Zr2Mo (No. 12), at the lattice parameters of Ti2Mo by vdW-DF-cx -> DOS within ~0.2 eV of EF 1.157 states/eV per atom, ⟨vF⟩ 4.561 10⁵ m/s
Zr3NiO (No. 63), +1.5% (010) biaxial strain, out-of-plane dimension fixed by HLE17 -> DOS within ~0.2 eV of EF 0.758 states/eV per atom
Mg4LaCd (No. 123) by AM05+SOC -> DOS within ~0.2 eV of EF 0.529 states/eV per atom
BaNiS3 (P63/mmc) by r2SCAN (remark: doubtful: the average over energy may be far from the value at the Fermi level itself, and can even change the other way) -> DOS within ~0.2 eV of EF 0.163 states/eV per atom
ordered ZnGa0.5Al0.5 (No. 12), at a pressure of 8 GPa by HSE06 -> DOS within ~0.2 eV of EF 0.261 states/eV per atom, ⟨vF⟩ 15.16 10⁵ m/s
Y3AlO (No. 221) by LDA -> DOS within ~0.2 eV of EF 0.507 states/eV per atom
TaMo5Rh2 (No. 115) by HSE06 (remark: doubtful) -> DOS within ~0.2 eV of EF 0.903 states/eV per atom
Mg6RhIn2 (No. 189) by r2SCAN -> DOS within ~0.2 eV of EF 0.313 states/eV per atom
Ta2V3Nb (R-3m) by LDA -> DOS within ~0.2 eV of EF 1.154 states/eV per atom
In3AlN3As (No. 156) by HSE06 -> DOS within ~0.2 eV of EF 0.054 states/eV per atom
Zn3BeN2O (P4/mmm) by SCAN -> DOS within ~0.2 eV of EF 0.045 states/eV per atom
TiGaSi (No. 63), -1.2% biaxial strain parallel to (001) by PBEsol -> DOS within ~0.2 eV of EF 0.504 states/eV per atom, strain-induced change in total energy 3.084 meV/atom, mean in-plane stress σ∥ (positive = tensile) -2.990 GPa
HfFeIrIn (No. 216), +2.4% biaxial strain parallel to (110) by r2SCAN+rVV10 -> DOS within ~0.2 eV of EF 0.207 states/eV per atom, ⟨vF⟩ 2.037 10⁵ m/s, strain-induced change in total energy 21.00 meV/atom, mean in-plane stress σ∥ (positive = tensile) 8.412 GPa
Ba2NiZn (No. 160) by LDA -> DOS within ~0.2 eV of EF 0.747 states/eV per atom, ⟨vF⟩ 3.248 10⁵ m/s
BaPtTlSn2 (Imm2) by HSE06 -> DOS within ~0.2 eV of EF 0.353 states/eV per atom
TaPd (No. 129), -3% biaxial strain parallel to (001) by LDA -> DOS within ~0.2 eV of EF 0.567 states/eV per atom